| crystal | space group | case | functional | remark | result | experiment |
|---|---|---|---|---|---|---|
| GaAu5Ba2 | I4mm, #107 | (100)-oriented surface, 16.3-Å-thick slab | HSE | doubtful | N(E) within ~0.2 eV of EF 0.285 states/eV per atom | - |
| PdTi2ZrO | I4/mcm, #140 | nitrogen-for-oxygen substitution (NO), 1/6 substitution | r²SCAN | - | unit-cell edge length a 5.632 Å; lattice parameter c 9.255 Å; average distance from the impurity site to the 6 nearest atoms 2.120 Å; lattice volume change on a per-atom basis 0.064 % | - |
| D019 GaFe3 | P6_3/mmc, #194 | (10-10)-oriented surface, 4.4-Å-thick slab | r²SCAN | doubtful: it includes the strain energy of another functional's geometry | surface formation energy 1.71 J/m2 | - |
| SrFeO6I | P312 | neutral I interstitial, 27-atom cell | r²SCANh | not the ground state | calculated maximum gap around the Fermi energy 1.229 eV; calculated energy gap between occupied and unoccupied states 0.495 eV; total spin moment per cell 14 Bohr magnetons; largest local spin magnetic moment μ_spin 4.083 Bohr magnetons | - |
| GaIr2W | P4/mmm, #123 | (110)-oriented surface, 8.0-Å-thick slab | PET-OMAD-S (machine-learned potential) | - | surface formation energy 2.64 J/m2 | - |
| Al5Rh2Hf | I4/mmm, #139 | - | r²SCAN | - | average volume per atom 15.3 A^3/atom | - |
| L12 Ni3Sn | Pm-3m | As substituting for Sn, 1 in 8 | r²SCAN | - | substitution energy 0.03 eV | - |
| ZnRh9W2 | P4/mmm, #123 | indium-for-zinc substitution (InZn), 1/4 substitution | r²SCAN | - | substitution energy -0.22 eV | - |
| AlCu5Pt6 | Cmmm, #65 | (010)-oriented surface, 5.9-Å-thick slab | GGA-PBEsol | - | surface formation energy 2.13 J/m2 | - |
| tetragonal tungstia | P4/nmm, #129 | gold-for-tungsten substitution (AuW), 1/8 substitution | AK13 | - | calculated maximum gap around the Fermi energy 0.548 eV; calculated energy gap between occupied and unoccupied states 0.000 eV | undoped WO3 (P21/c): band gap = 2.7 eV (indirect) |
| AlCdCuTe3 | Cm, #8 | - | HSE | - | unit-cell edge length a 14.55 Å; length of lattice vector b 4.377 Å; lattice parameter c 6.258 Å; theoretical density 5.398 g/cm3; avg. NN distance rNN 2.636 Å; lattice parameter β (conventional cell) 115.3 ° | - |
| RbCuFCl2 | I4/mcm | (100) surface, 7.3 Å film | DFT-LDA | doubtful: it includes the strain energy of another functional's geometry | surface formation energy 0.32 J/m2 | - |
| PdV7 | I4/mmm, #139 | nickel-for-palladium substitution (Ni_{Pd}), 1/4 substitution | HSE | - | substitution energy 0.57 eV | - |
| NiNaAsO4 | P-1, #2 | neutral native oxygen interstitial (O_{i}), supercell size: 42 atoms | r²SCAN+rVV10 | - | calculated maximum gap around the Fermi energy 2.269 eV; calculated energy gap between occupied and unoccupied states 2.269 eV | - |
| ZnY4N3 | P6_3/mmc, #194 | neutral yttrium-on-zinc antisite (YZn), 48-atom supercell, referenced to the pure elements | r²SCAN+rVV10 | - | formation enthalpy 1.04 eV | - |
| Cd6Zn4SeSTe8 | P1, #1 | - | r²SCAN | doubtful: it includes the strain energy of another functional's geometry | mixing energy relative to Zn2Cd3SeTe4 and Zn2Cd3STe4 in the Cm structure 0.171 meV per atom | - |
| AuAgSb | F-43m | (110) surface, 4.5 Å film | GGA-PBEsol | doubtful | electron work function 4.82 eV | - |
| AgNaN2O4 | Fdd2, #43 | (100)-oriented surface, 9.6-Å-thick slab | PET-OMAD-S+D3(BJ) (machine-learned potential) | - | surface formation energy 0.28 J/m2 | - |
| ordered GaP0.625Sb0.375 | R3, #146 | neutral phosphorus-on-gallium antisite (PGa) (next to 2 P and 2 Sb), 32-atom supercell, referenced to the pure elements | GGA-PBEsol | - | formation enthalpy 1.37 eV | - |
| WTi2SeTe5 | Cm, #8 | - | rVV10 | - | average volume per atom 26.8 A^3/atom | - |
| CuNiCo2 | R3m, #160 | - | GGA-PBEsol | - | bulk modulus K 217 GPa | - |
| Cd3BeS2Te2 | R3m, #160 | (11-20)-oriented surface, 4.2-Å-thick slab | HSE12 | doubtful: it includes the strain energy of another functional's geometry | surface formation energy 0.21 J/m2 | - |
| Al10CuPtW4 | I4/mmm, #139 | iron-for-aluminum substitution (FeAl) (next to 8 Al and 4 W), 10% Fe-doped | PBEsol+DMFT | - | largest persistent d-electron local moment in the paramagnet 2.460 Bohr magnetons; largest instantaneous d-electron local moment 2.692 Bohr magnetons | - |
| NaAg3ZrSe3S | R3m | - | r²SCAN | - | transverse acoustic velocity vT in polycrystalline form 1.511 km s⁻¹; Debye temperature (elastic) 168.1 K | - |